## CoSBr (C2/m, no. 12), 2D sheet, layer number N = 1
r²SCAN results
IP: 6.00 eV